the fcc Ir(111) / 6.9 B atoms per nm² / fcc Ir(111) junction, listed from the bottom up, close-packed rows parallel, the two leads twinned / r²SCAN (remark: an idealized interface) / q$_{Bader}$(B), interlayer average 0.39 e / nearest-neighbour B–Ir spacing (minimum) 2.11 Å